Simulation summary

We ran r2SCAN+rVV10 + SOC on S on As's site in free-standing monolayer arsenene (buckled honeycomb) (remark: such values missed their lab check) and found that its transition level above valence band (+1/0) is 0.50 eV, its transition level below conduction band (+1/0) is 1.29 eV, its transition level relative to the vacuum level (+1/0) is -5.04 eV, its transition level above valence band (0/-1) is 1.54 eV, its transition level below conduction band (0/-1) is 0.26 eV and its transition level relative to the vacuum level (0/-1) is -4.01 eV.

We ran PBEsol on the band of the Si-O stretch of OH bonded to Si (mixed with the bend of OH bonded to Si; motion of the slab's own bonds; the higher in wavenumber of 2 such; 2 modes per cell) at the reacting site before the step O-H* + MoO2Cl2 → O-MoO2Cl* + HCl on Si0.5Ge0.5(100), with OH on each dimer's Si and H on its Ge, on alternate sides of the row (1.2 nm² cell) (remark: one random arrangement of the alloy) and found that its mean length of the stretching bonds is 1.670 Å.

We ran PBEsol on HSE06 geometries on the carbon-carbon pair (C_O–C_Al) in α-aluminum(III) oxide [No. 167] (charge 0, spin 1/2, about C1 symmetry, nucleus: Al with 5 O at 1.84 to 2.00 Å and 1 C at 2.06 Å, 2.06 Å from the atom with the most spin) and found that its quadrupole coupling eQVzz/h of ²⁷Al is -2.88 MHz and its net spin on the atom (in its Voronoi cell) is 0.044 electrons.

We ran r²SCAN on an O atom (bonded to 1 In and 3 Zn at 1.95 to 2.12 Å) (the higher in coupling of 2 such) in amorphous In-Zn oxide (In:Zn = 1:3) (defect-free, quenched sample 6) (remark: such values missed their lab check; a learned potential made the glass) and found that its quadrupole coupling C_Q of ¹⁷O is 3.08 MHz and its field-gradient asymmetry η is 0.41.

We ran rev-vdW-DF2 on the band of the Si-O stretch of OH bonded to Si (the lower in wavenumber of 2 such; 2 modes per cell) at the reacting site after the step O-SiMe3* + Sn(NMe2)4 → O-Sn(NMe2)3* + SiMe3(NMe2) (earlier: SiMe3(NMe2) binds at O-H and loses NMe2 as HNMe2) on α-cristobalite SiO2(101) with 4.9 single silanols per nm² (1.6 nm² cell) (remark: the product may have lower forms) and found that its mean length of the stretching bonds is 1.642 Å.

When vacancy-mediated gold diffusion in iridium monosilicide [No. 62] (Si sublattice, paired with V_Si, lattice parameters b < a < c) is calculated with r²SCAN, the Bader charge of Au (at the transition state) is -0.48 e, the magnetic moment of Au (at the transition state) is 0 μB, the relaxation volume (at the transition state) is 5.7 Å³, the shortest Au-Si distance (at the transition state) is 2.33 Å and the shortest Au-Ir distance (at the transition state) is 2.60 Å.

We ran r²SCAN on niobium(III) nitride [No. 225] (compressed along the [100] axis, cell otherwise free to relax) (remark: in r2SCAN the structure is unstable, or nearly so, even before it's strained) and found that its transverse strain (along [010], at 27% compressive strain) is 22.2 % and its transverse strain (along [010], at 28% compressive strain) is 23.8 %.

We ran PBEsol on TiRuP [P-62m] (remark: not checked against measurements; the lattice has imaginary phonons at 295 K in one or more functionals) and found that its Fermi surface area summed over both spins is 21.9 Å⁻², its mean Fermi velocity is 2.17 ×10⁵ m/s and its density of states at the Fermi level is 1.03 states/(eV atom).

When a Cl atom (in ClP; bonded to P; accepting an H bond from O) of reacted PCl3 (split into ClP (on O) and 2 × Cl (on Zr)) on hydroxylated monoclinic ZrO2(-111) surface (4.5 bridging OH/nm²) (0.75 nm⁻² coverage) is calculated with r2SCAN+rVV10 (remark: other products may be lower), the bond length Cl-P is 2.21 Å, the hydrogen-bond length from H to its acceptor (accepted from O) is 2.01 Å and the height above the adsorbate-free surface's top heavy atom is 1.6 Å.

We ran r²SCAN on a substitutional nickel impurity at the lanthanum site (Ni_La) in hexagonal lanthanum sesquioxide [No. 164] (net spin moment: 6 μB for charge +3, 5 μB for charge +2) (remark: the same atoms are lower as another defect; the spin is unsure; one charge would lose its carrier to a band; the host also self-traps holes; from an extrapolated curve; such barriers missed their lab check, and real ones can be far lower) and found that its classical capture barrier from the configuration-coordinate curves (hole capture at charge +2) is 0.21 eV and its Marcus capture barrier (hole capture at charge +2) is 0.21 eV.

When the band of the bend of GeH bonded to three Ge (2 modes per cell) at the reacting site before the step Ge-H* + HfCl4 → Ge-Cl* + HfHCl3 on H/Ge(100)-(2×1) at 1 ML coverage (one H on each dimerized Ge) (1.3 nm² per periodic cell) is calculated with r2SCAN+rVV10 (remark: not checked against measurements), the infrared intensity (per cell, field normal to the surface) is 0.3 km/mol.

We ran r²SCAN on the tungsten-tin pair (W_Hf–Sn_Hf) in monoclinic hafnium(IV) oxide [No. 14] (charge +2, atom: O with 1 W at 2.04 Å, 1 Sn at 2.09 Å and 1 Hf at 2.14 Å, 2.0 Å from the defect) and found that its Bader charge of O (ground state) is -1.21 e and its change in the Bader charge of O (from the perfect crystal) is 0.08 e.

We ran HSE06 on t-HfO2 (space group P42/nmc) co-doped with 3.12% Al and 3.12% Y on cation sites plus 1.56% compensating V_O per O site (no applied stress, one SQS realization with cell contents Hf30AlYO63) (remark: not checked against measurements; the tetragonal cell is distorted, and is tetragonal only on average) and found that its calculated band gap (counting any defect levels) is 6.10 eV.

When N on O's site near the interface of Al2O3 on Al0.25Ga0.75N(0001) (2.9 Å into the amorphous Al2O3 from interface 2, the N face, (000-1), of Al0.25Ga0.75N against Al2O3, at a site bonded to 3 Al) is calculated with HSE06 (remark: one site in one model; its depth differs with its charge), the net spin moment (charge state +1) is 0.00 μB, the length of the N atom's shortest bond, to O (charge state +1) is 1.519 Å and the intrinsic atomic orbital (IAO) charge of the N atom (charge state +1) is -0.68 e.

When an adlayer of Cp on Si/Ti-terminated Ti5Si3(0001) (1.44 nm² cell) is calculated with rev-vdW-DF2 (remark: not checked against measurements), the mean formation energy per adsorbate (2.1 per nm², against CH4(g) and H2(g)) is 3.87 eV, the mean formation energy per adsorbate (3.5 per nm², against CH4(g) and H2(g)) is 4.80 eV and the mean formation energy per adsorbate (4.2 per nm², against CH4(g) and H2(g)) is 5.05 eV.

When a shorted capacitor of tetragonal (P4mm) PbZr0.5Ti0.5O3 (001) between Ru(0001) electrodes (11 cation planes thick, ending in (Zr,Ti)O2, ordered alloy, hcp Ru strained to fit the film, abrupt single-domain model) is calculated with PBEsol on r2SCAN+rVV10 geometries (remark: the same calculation in HSE06 missed its lab check), the electron barrier (interface that the polarization points away from) is 0.72 eV, the electron barrier (interface that the polarization points toward) is 0.48 eV, the hole barrier (interface that the polarization points away from) is 1.69 eV and the hole barrier (interface that the polarization points toward) is 1.93 eV.

When the reaction Rh(CH2CHCH2)(CO)2* → Rh(CH2CHCH2)(CO)* + CO* on Si-terminated MnP-type RhSi(011) (axes b < a < c) precovered with 12.6 H per nm² (slab cell with a surface area of 1.58 nm²) is calculated with rev-vdW-DF2 (remark: this method missed its lab check on clean surfaces' barriers; the surface itself rearranges; the layer rearranges into a higher form than its reference, and a lower one may exist; no saddle was found on the path; the clean surface's value is doubtful), the energy of the proposed path's top less that on the clean surface, both relative to the gas is 1.77 eV.

We ran r2SCAN+rVV10 on a surface In atom (bonded to 3 As, and to N of the adsorbate; 0.4 Å below the adsorbate-free surface's top heavy atom) beside intact adsorbed SiMe3(NMe2) on clean (110)-oriented In0.5Ga0.5As surface (0.69 nm⁻² coverage) (remark: the alloy is an ordered stand-in) and found that its shortest bond length In-As is 2.62 Å, its longest bond length In-As is 2.66 Å and its bond length In-N (to the adsorbate) is 2.40 Å.

We ran r²SCAN on W dopant at the fcc-Cu Σ19[1-10](331) STGB (segregation site: most compressed Cu, boundary area per solute atom = 1.11 nm²) (remark: this method missed its lab check) and found that its segregation energy from a substitutional site in bulk Cu (negative if bound) is 0.07 eV.

When the Ru(0001)/OsAl(110) junction between hcp Ru and CsCl-type OsAl (layers bottom-up, 10:5 surface cells, max. strain 2.4%, close-packed directions parallel) is calculated with RPBE (remark: the same calculation in r2SCAN missed its lab check; an idealized interface), the work of adhesion (between the lower Ru and the upper OsAl) is 4.16 J/m².

When Pd on Ni's site next to a vacancy of Ni in Ni [Fm-3m] (in the lowest form on its migration path) is calculated with PBEsol, the local moment on the solute is 0.2 μB and the change in the total moment from the defect is -0.6 μB.

We ran r2SCAN molecular dynamics on the recoil ejection of Si from the surface of bare (0001) surface of β-Si3N4 in a reconstructed form (kick 25° from the outward normal at a random open azimuth to the Si atom, which has 3 Si-N bonds to the surface and lies 0.66 Å below the highest atom, 1.50 nm² cell at 0 K, one trajectory after a recoil of 19.74 eV, the departing fragment being the kicked atoms with any ligands that hung on them, less any that have broken away) and found that its force pulling the departing fragment back (at 5.54 fs) is 3.39 eV/Å, its force pulling the departing fragment back (at 10.6 fs) is 0.84 eV/Å, its force pulling the departing fragment back (at 15.83 fs) is 3.27 eV/Å, its force pulling the departing fragment back (at 21.36 fs) is 5.27 eV/Å, its force pulling the departing fragment back (at 27.48 fs) is 5.91 eV/Å and its force pulling the departing fragment back (at 34.59 fs) is 5.28 eV/Å.

When the second transition state in the aqueous cleavage of the Ge-F bond of Ge(OH)3-F by HF with H3O⁺ (3 further explicit waters, etchant at 1 mol/L, its parts already together, associative path; at this point: Ge-F breaks and H transfer) is calculated with ωB97M-V/SMD//B3LYP-D4, the Ge-F Wiberg bond order (bond to the leaving group) is 0.10, the intrinsic atomic orbital charge on the central Ge is 1.85 e and the intrinsic atomic orbital charge on the leaving F is -0.58 e.

We ran r²SCAN on cadmium monosulfide [No. 186] (WZ, [2-1-10] tension, other σij = 0) and found that its volume change (at 20% tensile strain) is -3.0 %, its volume change (at 20.6% tensile strain) is -3.6 % and its volume change (at 21.2% tensile strain) is -4.7 %.